## Cu2AgAu2Zn2 (space group C2/m)
r2SCAN meta-GGA results
second-order elastic constant C11: 175 GPa
second-order elastic constant C12: 124 GPa
second-order elastic constant C13: 109 GPa
second-order elastic constant C22: 147 GPa
second-order elastic constant C23: 123 GPa
second-order elastic constant C33: 145 GPa

## PaBr11 (space group P-1)
r2SCAN+rVV10 results
second-order elastic constant C44: 3.6 GPa
second-order elastic constant C55: 8.8 GPa
second-order elastic constant C66: 7.0 GPa
second-order elastic constant C14: -1.3 GPa
second-order elastic constant C15: -1.8 GPa
second-order elastic constant C16: -3.6 GPa

## La2NiPtSi4 (space group Amm2)
r2SCAN meta-GGA results
second-order elastic constant C44: 77.5 GPa
second-order elastic constant C55: 71.1 GPa
second-order elastic constant C66: 52.3 GPa

## Sc3Pt2Au3 (space group P-62m)
r2SCAN meta-GGA results
second-order elastic constant C11: 211 GPa
second-order elastic constant C12: 120 GPa
second-order elastic constant C13: 96.6 GPa
second-order elastic constant C33: 143 GPa
second-order elastic constant C44: 51.8 GPa

## Ca2CrNbO6 (space group P2_1/c)
r2SCAN+U results
second-order elastic constant C46: -0.8 GPa

## Mg2Rh3Ir3B4 (space group Pm)
r2SCAN meta-GGA results
second-order elastic constant C46: -2.6 GPa

## La3Ag11 (space group Immm)
r2SCAN meta-GGA results
second-order elastic constant C11: 112 GPa
second-order elastic constant C12: 67.9 GPa
second-order elastic constant C13: 59.9 GPa
second-order elastic constant C22: 101 GPa
second-order elastic constant C23: 66.6 GPa
second-order elastic constant C33: 94.8 GPa

## Sc6As3SeS2 (space group C2/m)
r2SCAN meta-GGA results
second-order elastic constant C46: -9.0 GPa

## LaNiCuP2 (space group I-4m2)
r2SCAN meta-GGA results
second-order elastic constant C11: 225 GPa
second-order elastic constant C12: 52.1 GPa
second-order elastic constant C13: 86.2 GPa
second-order elastic constant C33: 114 GPa
second-order elastic constant C44: 45.0 GPa
second-order elastic constant C66: 54.6 GPa

## YPd6O8 (space group Fm-3m)
r2SCAN meta-GGA results
second-order elastic constant C11: 192 GPa
second-order elastic constant C12: 139 GPa
second-order elastic constant C44: 39.4 GPa

## SrBiRuO6 (space group P-31c)
r2SCAN meta-GGA results
second-order elastic constant C11: 198 GPa
second-order elastic constant C12: 105 GPa
second-order elastic constant C13: 56.5 GPa
second-order elastic constant C33: 90.2 GPa
second-order elastic constant C44: 40.3 GPa
second-order elastic constant C15: 13.6 GPa

## C6H6CdN4O4 (space group P-1)
r2SCAN+rVV10 results
second-order elastic constant C45: -0.6 GPa
second-order elastic constant C46: 0.4 GPa
second-order elastic constant C56: 0.0 GPa

## Sr2PdSn2 (space group C2/m)
r2SCAN meta-GGA results
second-order elastic constant C46: 2.9 GPa

## Hf3Zr2Bi2 (space group C2/m)
r2SCAN meta-GGA results
second-order elastic constant C11: 157 GPa
second-order elastic constant C12: 84.4 GPa
second-order elastic constant C13: 60.5 GPa
second-order elastic constant C22: 138 GPa
second-order elastic constant C23: 93.2 GPa
second-order elastic constant C33: 158 GPa

## CuSO4 (space group C2/c)
r2SCAN meta-GGA results
second-order elastic constant C44: 16.2 GPa
second-order elastic constant C55: 48.0 GPa
second-order elastic constant C66: 32.4 GPa
second-order elastic constant C15: -13.4 GPa
second-order elastic constant C25: 13.5 GPa
second-order elastic constant C35: -20.1 GPa

## vacancy-ordered double perovskite cesium hexaiodotellurate(IV)
r2SCAN+rVV10 results
second-order elastic constant C11: 20.7 GPa
second-order elastic constant C12: 10.7 GPa
second-order elastic constant C44: 9.7 GPa

## Ca5Si2N6 (space group C2/m)
r2SCAN meta-GGA results
second-order elastic constant C11: 178 GPa
second-order elastic constant C12: 50.4 GPa
second-order elastic constant C13: 90.3 GPa
second-order elastic constant C22: 182 GPa
second-order elastic constant C23: 56.7 GPa
second-order elastic constant C33: 195 GPa

## C16H26Cl4N2O8Pt (space group P-1)
r2SCAN+rVV10 results
second-order elastic constant C44: 6.5 GPa
second-order elastic constant C55: 8.5 GPa
second-order elastic constant C66: 9.7 GPa
second-order elastic constant C14: 2.4 GPa
second-order elastic constant C15: -2.0 GPa
second-order elastic constant C16: 5.1 GPa

## C14H20CoN10O8 (space group P-1)
r2SCAN+rVV10 results
second-order elastic constant C11: 43.4 GPa
second-order elastic constant C12: 19.0 GPa
second-order elastic constant C13: 17.3 GPa
second-order elastic constant C22: 36.5 GPa
second-order elastic constant C23: 31.9 GPa
second-order elastic constant C33: 52.4 GPa

## TaMnSi2 (space group Immm)
r2SCAN meta-GGA results
second-order elastic constant C44: 133 GPa
second-order elastic constant C55: 111 GPa
second-order elastic constant C66: 130 GPa

## YSb5O12 (space group R-3m)
r2SCAN meta-GGA results
second-order elastic constant C11: 230 GPa
second-order elastic constant C12: 72.2 GPa
second-order elastic constant C13: 52.3 GPa
second-order elastic constant C33: 145 GPa
second-order elastic constant C44: 47.9 GPa
second-order elastic constant C14: -8.5 GPa

## MgZnV4O10 (space group Amm2)
r2SCAN+U results
second-order elastic constant C11: 173 GPa
second-order elastic constant C12: 112 GPa
second-order elastic constant C13: 59.2 GPa
second-order elastic constant C22: 192 GPa
second-order elastic constant C23: 81.7 GPa
second-order elastic constant C33: 166 GPa

## ScNi4Sn (space group F-43m)
r2SCAN meta-GGA results
second-order elastic constant C11: 231 GPa
second-order elastic constant C12: 135 GPa
second-order elastic constant C44: 81.7 GPa

## queitite (Pb4Zn2Si3O11(SO4))
r2SCAN meta-GGA results
second-order elastic constant C44: 20.6 GPa
second-order elastic constant C55: 31.2 GPa
second-order elastic constant C66: 30.6 GPa
second-order elastic constant C15: 5.4 GPa
second-order elastic constant C25: -1.6 GPa
second-order elastic constant C35: -3.5 GPa